First-principles data

Calculations on a Te-for-C substitution (TeC) in 4H-silicon carbide (space group P6_3mc) (4H structure, k site of the C sublattice, charge-neutral defect) with PBEsol (partly with r2SCAN force constants) + T-matrix (remark: not checked against measurements; from a small supercell, whose images affect the defect strongly) yield a resonance frequency for phonon scattering of 2.8 THz.
Calculations on N on As's site in zinc-blende GaAs (space group F-43m) (neutral) with r2SCAN + T-matrix (remark: not checked against measurements) yield a resonance frequency for phonon scattering of 3.6 THz.
With r2SCAN + T-matrix, we obtain for a Zn-for-Al substitution (ZnAl) in sapphire (alumina) (defect charge of -1) (remark: not checked against measurements; the defect's scattering is probably a little low; a weak resonance can come from the cell's size) a resonance frequency for phonon scattering of 4.5 THz.
With HSE06 (partly with r2SCAN force constants) + T-matrix, we obtain for an Y-for-Ga substitution (YGa) in α-gallium nitride (charge state q = 0) (remark: not checked against measurements; from a small supercell, whose images affect the defect strongly) a resonance frequency for phonon scattering of 3.1 THz.
Calculations on a substitutional vanadium dopant in C (carbon) (space group Fd-3m) (electrically neutral, paramagnetic with 1 unpaired e⁻) with r2SCAN + T-matrix (remark: not checked against measurements; leaves out scattering by the defect's spin or reorientation; rough, as its electronic state depends on the k-points) yield a resonance frequency for phonon scattering of 5.9 THz.
Calculations on Sb on As's site in zinc-blende AlAs (space group F-43m) (neutral) with PBEsol (partly with r2SCAN force constants) + T-matrix (remark: not checked against measurements) yield a resonance frequency for phonon scattering of 2.1 THz.
Calculations on a Zr-for-Al substitution (ZrAl) in zinc-blende aluminum phosphide (space group F-43m) (defect charge of +1) with HSE06 (partly with r2SCAN force constants) + T-matrix (remark: not checked against measurements; the defect's scattering is probably a little low; a weak resonance can come from the cell's size; from a small supercell, whose images affect the defect strongly) yield a resonance frequency for phonon scattering of 2.5 THz.
With HSE06 (partly with r2SCAN force constants) + T-matrix, we obtain for a Bi-for-Ge substitution (BiGe) in zinc-blende GeSi (ordered structure, +1 charge state) (remark: not checked against measurements; the real, disordered material conducts heat much less well) a resonance frequency for phonon scattering of 2.0 THz.